First-principles data

| Compound | Space group | System | Theory | Remark | Result |
|---|---|---|---|---|---|
| neutral Na atom interacting with a neutral Pd atom in vacuum | - | lowest electronic state found, unrestricted calculation | scalar-relativistic r2SCAN | - | expectation value of the total spin-squared operator S² at r = 1.8 Å 0.76; expectation value of the total spin-squared operator S² at r = 2 Å 0.77; expectation value of the total spin-squared operator S² at r = 2.2 Å 0.77 |
| low-density a-InGaZnO$_{4}$ (ρ = 4.75 g/cm³) | - | O atom (bonded to 2 In and 2 Zn; 2.51 Å from the defect) at an O vacancy holding two H (charge +2; as one H on metal and a hydroxyl; the missing O was bonded to 1 In and 3 Zn; nearest metals Zn at 1.9 Å, In at 1.9 Å, Zn at 2.0 Å, Zn at 3.1 Å and Zn at 3.2 Å) | HSE06 on r2SCAN geometries | such values missed their lab check; a learned potential made the glass | NQCC C_Q for ¹⁷O -2.16 MHz |
| hexagonal MoSe$_{2}$ (2H, P63/mmc) with 12.5% Re occupancy of the Mo site (2.0×10²¹ Re atoms/cm³) | - | bulk layered host at its undoped r2SCAN+rVV10 lattice constants, regularly spaced neutral dopants, without spin-orbit effects | r2SCAN on r2SCAN+rVV10 geometries | the same calculation in HSE06 missed its lab check | electron effective mass from the plasma frequency (undoped host, rigid bands, same n) 0.781 m_e; unscreened Drude plasma frequency of the pure host with equivalent rigid-band electron doping 1.89 eV |
| gaseous IrI(CO)3⁻ | - | doublet, anion of: tricarbonyliodoiridium | ωB97X-D3(BJ) | - | largest C–Ir–I bond angle 150 deg |
| formation of [NbOF$_{2}$(OH)(H$_{2}$O)$_{2}$] and H$_{2}$O from [NbOF(OH)$_{2}$(H$_{2}$O)$_{2}$] and HF in aqueous solution | - | - | r2SCAN-D4/SMD//B3LYP-D4 with 12 explicit outer waters | not checked against measurements, and ωB97M-V/SMD's mean absolute error on binding constants is 1.8 log units | logarithm of the equilibrium constant (log_10 K) at 25 °C 2.8 |
| wurtzite GaN | P6$_{3}$mc | Ni in an interstitial position (Ni$_{i}$), net magnetization 2 μB (q = +2), 1 μB (q = +1) | DD-r2SCAN | - | (+2/+1) defect level above the top of the valence band 1.70 eV; (+2/+1) defect level below the bottom of the conduction band 1.99 eV |
| a single Au adatom on bare α-Al2O3(0001) | - | unreacted with the surface | rev-vdW-DF2 | the same calculation in r2SCAN+rVV10 missed its lab check | energy gain on adsorption of an isolated atom, E(slab) + E(free atom) − E(adatom/slab) 1.02 eV |
| the aqueous equilibrium [Cr(H2O)6]³⁺ + C3H3N2⁻ ⇌ [Cr(C3H4N2)(OH)(H2O)4]²⁺ + H2O | - | ligand, in any protonation state: pyrazole | PBE0-D3(BJ)/SMD//B3LYP-D4 with 12 explicit outer waters | the same calculation in ωB97M-V/SMD missed its lab check; the method's mean absolute error on like measurements is 2.2 log units | log10 of the association constant at 25 °C 15.3 |
| uncovered W(110) surface | - | reaction Hf(NMe2)4 → Hf(NMe2)3* + NMe2* (dissociative adsorption), cell cross-section 1.13 nm² parallel to the surface | r2SCAN+rVV10 | not checked against measurements | E$_{ads}$ before reaction (negative = bound) -4.02 eV; energy of reaction, from isolated reactants to product -3.60 eV; energy of reaction from isolated reactants to product, at the best site identified -4.24 eV |
| ordered Hf$_{0.5}$Zr$_{0.5}$O$_{2}$ | Pc | Pt at the Hf position (Pt$_{Hf}$), net magnetization 1 μB (q = -3), 0 μB (q = -4) | r2SCAN + one-dimensional multiphonon theory with HSE06 coupling | it has rearranged away from the named sites; one charge is never the lowest (negative U); one vibration describes it poorly; the host also self-traps holes; other routes probably dominate; such values missed their lab check badly, and real capture can be far faster | σ$_{p}$ (direct multiphonon, 300 K, q = -4) 2.4e-23 cm² |
| amorphous oxide with a metal composition of In:Ga:Zn = 1:1:4 | - | O atom (bonded to 1 In, 1 Ga and 2 Zn; to 1 Ga and 3 Zn without the defect; 2.83 Å from the defect) at an O vacancy (charge 0; the missing O was bonded to 2 Ga and 1 Zn; nearest metals Ga at 1.4 Å, Ga at 1.6 Å, Zn at 1.7 Å, Ga at 3.1 Å and Ga at 3.5 Å) | r2SCAN | not checked against measurements; a learned potential made the glass; with the core hole its sign may differ | O 1s binding energy shift without final-state effects, relative to the O average in the defect-free film -0.04 eV; ΔE$_{B}$(O 1s, initial state) with respect to the same site in the defect-free cell 0.05 eV |
| Pt2Mo-type Ni$_{2}$V | Immm | (110) single crystal, transport along [1$\bar{1}$0], fully diffuse surface scattering (p = 0) | r2SCAN + a Boltzmann size-effect model | not checked against measurements; its bulk resistivity comes from a calculation that missed its lab check | square-wire resistivity at 295 K and 5 nm linewidth 23.2 μΩ·cm; square-wire resistivity at 295 K and 10 nm linewidth 17.6 μΩ·cm; square-wire resistivity at 295 K and 20 nm linewidth 14.8 μΩ·cm |
| gaseous Mo(EtCp)(CO)(NO) | - | name: carbonyl(ethylcyclopentadienyl)(nitrosyl)molybdenum | ωB97M-V//ωB97X-D3(BJ) | not checked against measurements | vertical electron affinity 1.11 eV; adiabatic electron affinity (EA_a) 1.45 eV; vertical detachment energy of the anion 2.03 eV |
| C adlayer on the Ir(211) surface | - | 1.09 nm² of surface per periodic cell | RPBE//rev-vdW-DF2 | the surface itself rearranges; may be far too high, as forms that rebuild the surface were set aside | adsorbate formation energy averaged over the layer, 11.0 nm⁻², with chemical potentials set by CH$_{4}$(g) and H$_{2}$(g) 2.16 eV; adsorbate formation energy averaged over the layer, 14.6 nm⁻², with chemical potentials set by CH$_{4}$(g) and H$_{2}$(g) 2.47 eV |
| B adatom on Pt(111) | - | - | r2SCAN+rVV10//rev-vdW-DF2 | the same calculation in rev-vdW-DF2 missed its lab check | formation energy relative to BH$_{3}$(g) and H$_{2}$(g) -1.80 eV |
| SiMe3(NEt2) adsorbed on bare monoclinic WO3(001) | - | coverage 0.92 per nm², intact | RPBE-D3//r2SCAN+rVV10 | not checked against measurements; the gap nearly closes, so it's sensitive to the cell and method; at best metastable, as a reacted form is lower in r2SCAN+rVV10 | electronic adsorption energy ΔE$_{ads}$, exothermic negative -1.12 eV |
| amorphous In-Ga-Zn oxide (In:Ga:Zn = 1:3:2) | - | O atom (bonded to 1 Ga and 3 Zn; 3.34 Å from the defect) at an O vacancy (charge 0; the missing O was bonded to 1 In, 1 Ga and 1 Zn; nearest metals Zn at 1.5 Å, Ga at 1.6 Å, In at 2.5 Å, Ga at 3.1 Å and Ga at 3.1 Å) | LAK on r2SCAN geometries | such values missed their lab check; a learned potential made the glass | NQCC C_Q for ¹⁷O -2.69 MHz |
| splitting of chemisorbed Si$_{2}$H$_{6}$ into adsorbed SiH$_{3}$SiH$_{2}$ and a hydrogen adatom on Si-terminated TaSi$_{2}$(10$\bar{1}$2) | - | - | harmonic transition-state theory on r2SCAN+rVV10//rev-vdW-DF2 | the same calculation in rev-vdW-DF2 missed its lab check on barriers; it probably has a faster way to split; the saddle is mainly another motion than the bond's breaking; further bonds break past the saddle | common logarithm of the rate constant of the back reaction in s⁻¹ per site, at 300 °C and unit coverages 6.9; log10 of the reaction probability per gas-surface collision at 300 °C 0.0 |
| anti-rutile NTi$_{2}$ | - | - | RPBE + Boltzmann transport | the same calculation in r2SCAN missed its lab check | electron-phonon resistivity at 673 K along [100] 101 μΩ·cm; phonon-limited electrical resistivity along c at 673 K 37.7 μΩ·cm; ρ$_{ph}$,avg at 673 K (average over directions) 64.7 μΩ·cm |
| the gas-phase dissociative electron attachment e⁻ + HfCl3(SMe) → HfCl3⁻ + SMe | - | - | r2SCAN-D4//ωB97X-D3(BJ) | not checked against measurements | thermochemical threshold at 0 K 2.71 eV |
| amorphous In-Ga-Zn oxide (In:Ga:Zn = 2:3:1) | - | Ga atom (bonded to 4 O at 1.82 to 1.88 Å) (the higher in coupling of 2 such), defect-free, quenched sample 1 | r2SCAN | such values missed their lab check; a learned potential made the glass; the sign means little, as η is near 1 | ⁷¹Ga NMR quadrupolar coupling parameter C_Q 14.7 MHz; η (EFG) 0.99 |
| 3-atom Ta cluster on Ru(0001), with a full layer of H in fcc hollows | - | lowest-energy configuration found, surface reaction allowed | RPBE | the same calculation in r2SCAN+rVV10 missed its lab check; it reacts with the surface, and a lower structure may well be missing | −E$_{form}$ per atom of the adsorbed cluster, relative to isolated adatoms (positive = stable) 1.15 eV; E$_{f}$/atom, referenced to the bulk metal 0.51 eV; mean adsorption energy per atom relative to free atoms (positive = exothermic) 6.97 eV |
| gaseous Te(SH)⁺ | - | triplet, cation of: (sulfanyl)tellurium | ωB97X-D3(BJ) | a ground state's spin is unsure | mode 1 harmonic frequency (3 modes sorted low to high) 446 cm^-1; mode 2 harmonic frequency (3 modes sorted low to high) 754 cm^-1; mode 3 harmonic frequency (3 modes sorted low to high) 2683 cm^-1 |
| zb-GaN:Si with Si on 18.8% of cation sites and compensating cation vacancies on 6.25% | - | σ = 0, single SQS configuration, Ga$_{36}$Si$_{9}$N$_{48}$ | r2SCAN | not checked against measurements | energy above the wurtzite phase 34.6 meV per formula unit |